First-principles data

Within r2SCAN + T-matrix and Boltzmann transport, an antimony dopant on a carbon site in 4H-carborundum (4H crystal, h site of the C sublattice, uncharged defect, spin 2S = 1, mean over all directions) (remark: this method missed its lab check; leaves out scattering by the defect's spin or reorientation) is found to have a lattice thermal conductivity at 300 K (1e17 defects/cm³) of 422 W/(m K), a lattice thermal conductivity at 300 K (1e18 defects/cm³) of 388 W/(m K), a lattice thermal conductivity at 300 K (1e19 defects/cm³) of 296 W/(m K) and a lattice thermal conductivity at 300 K (1e20 defects/cm³) of 145 W/(m K).
An oxygen dopant on an arsenic site in zinc-blende aluminium arsenide (F$\bar{4}$3m) (off-centre O configuration with q = -1, phonon–electron scattering omitted) was studied in r2SCAN + T-matrix and Boltzmann transport (remark: this method missed its lab check on dopants that give free carriers; the defect's scattering is probably a little low), where its lattice thermal conductivity at 300 K (1e17 defects/cm³) equals 100 W/(m K), its lattice thermal conductivity at 300 K (1e18 defects/cm³) equals 96.5 W/(m K), its lattice thermal conductivity at 300 K (1e19 defects/cm³) equals 73.7 W/(m K), its lattice thermal conductivity at 300 K (1e20 defects/cm³) equals 31.4 W/(m K) and its lattice thermal conductivity at 300 K (1e21 defects/cm³) equals 10.3 W/(m K).
A sodium dopant on a gallium site in zinc-blende gallium monoarsenide (q = -2, defect density 1×10²⁰ cm⁻³, without phonon-carrier scattering) was studied in HSE06 (partly with r2SCAN force constants) + T-matrix and Boltzmann transport (remark: the same calculation in r2SCAN missed its lab check on dopants that give free carriers; the defect's scattering is probably a little low), where its lattice thermal conductivity at 300 K (with only the defect's force-constant change) equals 20.2 W/(m K).
Within PBEsol (partly with r2SCAN force constants) + T-matrix and Boltzmann transport, a fluorine dopant on an oxygen site in monoclinic hafnium(IV) oxide (3-fold O site, q = +1, 1e20 cm⁻³ defects, no phonon-carrier scattering, isotropic average) (remark: the same calculation in r2SCAN missed its lab check on dopants that give free carriers; the defect's scattering is probably a little low; the host's anharmonic force constants fit less well than usual) is found to have a lattice thermal conductivity at 300 K (with only the defect's force-constant change) of 12.7 W/(m K).
An aluminum dopant on an indium site in zinc-blende indium monophosphide (uncharged defects, concentration 1×10^20 cm^-3) was studied in HSE06 (partly with r2SCAN force constants) + T-matrix and Boltzmann transport (remark: the same calculation in r2SCAN missed its lab check), where its lattice thermal conductivity at 300 K (with only the defect's mass change) equals 39.2 W/(m K) and its lattice thermal conductivity at 300 K (with only the defect's force-constant change) equals 58.2 W/(m K).
The antimony monovacancy (V_Sb) in B3 aluminium antimonide (q = +3, without phonon-carrier scattering) was studied in PBEsol (partly with r2SCAN force constants) + T-matrix and Boltzmann transport (remark: the same calculation in r2SCAN missed its lab check on dopants that give free carriers; the defect's scattering is probably a little low; rough, as it's largely extrapolated to long waves; a lower structure may have been missed; this charge state may not be the stable one), where its lattice thermal conductivity at 300 K (1e21 defects/cm³) equals 3.28 W/(m K).
A selenium dopant on a nitrogen site in wurtzite aluminium nitride (direction-averaged, q = +1, n$_{def}$ = 1e20 cm⁻³, carrier-phonon scattering not included) was studied in PBEsol (partly with r2SCAN force constants) + T-matrix and Boltzmann transport (remark: the same calculation in r2SCAN missed its lab check on dopants that give free carriers), where its lattice thermal conductivity at 300 K (with only the defect's mass change) equals 147 W/(m K).
Within HSE06 (partly with r2SCAN force constants) + T-matrix and Boltzmann transport, interstitial Fe in zinc-blende GeSi (F-43m) (ordered model, neutral, 2 unpaired electrons, 1e20 defects/cm³) (remark: the same calculation in r2SCAN missed its lab check; leaves out scattering by the defect's spin or reorientation; from a small supercell, whose images affect the defect strongly; the real, disordered material conducts heat much less well) is found to have a lattice thermal conductivity at 300 K (free paths limited by boundaries to 20 nm) of 8.83 W/(m K), a lattice thermal conductivity at 300 K (free paths limited by boundaries to 100 nm) of 20.2 W/(m K) and a lattice thermal conductivity at 300 K (free paths limited by boundaries to 1000 nm) of 41.3 W/(m K).
A silicon dopant on a nitrogen site in wurtzite gallium mononitride (P6$_3$mc) (direction-averaged, q = -1, n$_{def}$ = 1e20 cm⁻³, carrier-phonon scattering not included) was studied in HSE06 (partly with r2SCAN force constants) + T-matrix and Boltzmann transport (remark: the same calculation in r2SCAN missed its lab check on dopants that give free carriers; the change in the bonds probably reaches beyond the atoms calculated), where its lattice thermal conductivity at 300 K (with only the defect's mass change) equals 233 W/(m K).
A chromium dopant on a boron site in zinc-blende boron monophosphide (1 × 10^20 defects per cm^3, each with charge +1 and 2 unpaired electrons, no phonon scattering by free carriers) was studied in HSE06 (partly with r2SCAN force constants) + T-matrix and Boltzmann transport (remark: the same calculation in r2SCAN missed its lab check on dopants that give free carriers; leaves out scattering by the defect's spin or reorientation; from a small supercell, whose images affect the defect strongly), where its lattice thermal conductivity at 300 K (with only the defect's mass change) equals 233 W/(m K) and its lattice thermal conductivity at 300 K (with only the defect's force-constant change) equals 185 W/(m K).
The tin monovacancy (V_Sn) in rutile tin(IV) oxide (P4$_2$/mnm) (q = -4, defect density 1×10²⁰ cm⁻³, without phonon-carrier scattering) was studied in HSE06 (partly with r2SCAN force constants) + T-matrix and Boltzmann transport (remark: the same calculation in r2SCAN missed its lab check on dopants that give free carriers; the defect's scattering is probably a little low; the change in the bonds probably reaches beyond the atoms calculated; a lower structure may have been missed; this charge state may not be the stable one), where its lattice thermal conductivity at 300 K (perpendicular to c) equals 22.0 W/(m K) and its lattice thermal conductivity at 300 K (along c) equals 30.5 W/(m K).
Within HSE06 (partly with r2SCAN force constants) + T-matrix and Boltzmann transport, a silicon dopant on a gallium site in α-gallium sesquioxide (direction-averaged, q = +1, n$_{def}$ = 1e20 cm⁻³, carrier-phonon scattering not included) (remark: the same calculation in r2SCAN missed its lab check on dopants that give free carriers) is found to have a lattice thermal conductivity at 300 K (with only the defect's mass change) of 14.4 W/(m K).
Within HSE06 (partly with r2SCAN force constants) + T-matrix and Boltzmann transport, a substitutional gold dopant in diamond-cubic germanium (q = -1, defect density 1×10²⁰ cm⁻³, without phonon-carrier scattering) (remark: the same calculation in r2SCAN missed its lab check on dopants that give free carriers; rough, as its electronic state depends on the k-points; the force constants are rough) is found to have a lattice thermal conductivity at 300 K (free paths limited by boundaries to 20 nm) of 5.81 W/(m K), a lattice thermal conductivity at 300 K (free paths limited by boundaries to 100 nm) of 9.63 W/(m K) and a lattice thermal conductivity at 300 K (free paths limited by boundaries to 1000 nm) of 13.4 W/(m K).
Au on Si's site in beta-Si3N4 (P63/m) (charge -3, Au relaxed off the site, no free-carrier scattering, 1e20 defects/cm³, averaged over directions) was studied in r2SCAN + T-matrix and Boltzmann transport (remark: this method missed its lab check on dopants that give free carriers; the defect's scattering is probably a little low; this method makes the pure crystal's conductivity far too high), where its lattice thermal conductivity at 300 K (with only the defect's force-constant change) equals 61.5 W/(m K).
Within HSE06 (partly with r2SCAN force constants) + T-matrix and Boltzmann transport, a vanadium dopant on an indium site in bixbyite diindium trioxide (In position of site symmetry C2, defect charge +2, defect density 1E20/cm³, electron-phonon scattering not included) (remark: the same calculation in r2SCAN missed its lab check on dopants that give free carriers) is found to have a lattice thermal conductivity at 300 K (with only the defect's mass change) of 12.4 W/(m K).
Within HSE06 (partly with r2SCAN force constants) + T-matrix and Boltzmann transport, In on Be's site in wurtzite BeO (P63mc) (charge -1, no free-carrier scattering, 1e20 defects/cm³, averaged over directions) (remark: the same calculation in r2SCAN missed its lab check on dopants that give free carriers; from a small supercell, whose images affect the defect strongly) is found to have a lattice thermal conductivity at 300 K (with only the defect's mass change) of 192 W/(m K).
A carbon dopant on an indium site in zinc-blende indium monoarsenide (F$\bar{4}$3m) (q = +1, defect density 1×10²⁰ cm⁻³, without phonon-carrier scattering) was studied in HSE06 (partly with r2SCAN force constants) + T-matrix and Boltzmann transport (remark: the same calculation in r2SCAN missed its lab check on dopants that give free carriers; the defect's scattering is probably a little low; from a small supercell, whose images affect the defect strongly), where its lattice thermal conductivity at 300 K (with only the defect's force-constant change) equals 18.2 W/(m K).
Within PBEsol (partly with r2SCAN force constants) + T-matrix and Boltzmann transport, a magnesium dopant on a boron site in boron nitride (F$\bar{4}$3m) (q = -1, defect density 1×10²⁰ cm⁻³, without phonon-carrier scattering) (remark: the same calculation in r2SCAN missed its lab check on dopants that give free carriers; the defect's scattering is probably a little low) is found to have a lattice thermal conductivity at 300 K (with only the defect's force-constant change) of 443 W/(m K).
An interstitial titanium atom in cubic diamond (carbon) (uncharged defects, concentration 1×10^20 cm^-3) was studied in HSE06 (partly with r2SCAN force constants) + T-matrix and Boltzmann transport (remark: the same calculation in r2SCAN missed its lab check; from a small supercell, whose images affect the defect strongly), where its lattice thermal conductivity at 300 K (with only the defect's force-constant change, as if it had no mass) equals 804 W/(m K).
Within PBEsol (partly with r2SCAN force constants) + T-matrix and Boltzmann transport, a substitutional sulfur dopant in diamond cubic elemental silicon (q = +2, without phonon-carrier scattering) (remark: the same calculation in r2SCAN missed its lab check on dopants that give free carriers; from a small supercell, whose images affect the defect strongly) is found to have a lattice thermal conductivity at 300 K (1e17 defects/cm³) of 131 W/(m K), a lattice thermal conductivity at 300 K (1e18 defects/cm³) of 131 W/(m K), a lattice thermal conductivity at 300 K (1e19 defects/cm³) of 128 W/(m K), a lattice thermal conductivity at 300 K (1e20 defects/cm³) of 107 W/(m K) and a lattice thermal conductivity at 300 K (1e21 defects/cm³) of 59.5 W/(m K).
A phosphorus dopant on an aluminum site in α-aluminum(III) oxide (-2 charge state, P relaxed off-center, excluding scattering by free carriers, orientationally averaged) was studied in PBEsol (partly with r2SCAN force constants) + T-matrix and Boltzmann transport (remark: the same calculation in r2SCAN missed its lab check on dopants that give free carriers; the defect's scattering is probably a little low), where its lattice thermal conductivity at 300 K (1e17 defects/cm³) equals 36.4 W/(m K), its lattice thermal conductivity at 300 K (1e18 defects/cm³) equals 36.2 W/(m K), its lattice thermal conductivity at 300 K (1e19 defects/cm³) equals 34.5 W/(m K), its lattice thermal conductivity at 300 K (1e20 defects/cm³) equals 25.5 W/(m K) and its lattice thermal conductivity at 300 K (1e21 defects/cm³) equals 12.2 W/(m K).
Within HSE06 (partly with r2SCAN force constants) + T-matrix and Boltzmann transport, a germanium dopant on an aluminum site in cubic aluminum monophosphide (q = +1, defect density 1×10²⁰ cm⁻³, without phonon-carrier scattering) (remark: the same calculation in r2SCAN missed its lab check on dopants that give free carriers; the defect's scattering is probably a little low) is found to have a lattice thermal conductivity at 300 K (free paths limited by boundaries to 20 nm) of 12.1 W/(m K), a lattice thermal conductivity at 300 K (free paths limited by boundaries to 100 nm) of 25.9 W/(m K) and a lattice thermal conductivity at 300 K (free paths limited by boundaries to 1000 nm) of 45.4 W/(m K).
Within PBEsol (partly with r2SCAN force constants) + T-matrix and Boltzmann transport, an interstitial hydrogen atom in zinc-blende gallium monophosphide (F$\bar{4}$3m) (q = +1, defect density 1×10²⁰ cm⁻³, without phonon-carrier scattering) (remark: the same calculation in r2SCAN missed its lab check on dopants that give free carriers; the defect's scattering is probably a little low; rough, as an atom is too loosely held to be harmonic) is found to have a lattice thermal conductivity at 300 K (with only the defect's force-constant change, as if it had no mass) of 29.5 W/(m K).
Within r2SCAN + T-matrix and Boltzmann transport, a hafnium dopant on a zinc site in IGZO (R3m) (ordered structure, charge state +2, phonon-carrier scattering neglected, directionally averaged) (remark: this method missed its lab check on dopants that give free carriers; the defect's scattering is probably a little low; the real, disordered material conducts heat much less well) is found to have a lattice thermal conductivity at 300 K (1e17 defects/cm³) of 24.8 W/(m K), a lattice thermal conductivity at 300 K (1e18 defects/cm³) of 24.7 W/(m K), a lattice thermal conductivity at 300 K (1e19 defects/cm³) of 23.9 W/(m K), a lattice thermal conductivity at 300 K (1e20 defects/cm³) of 19.5 W/(m K) and a lattice thermal conductivity at 300 K (1e21 defects/cm³) of 10.8 W/(m K).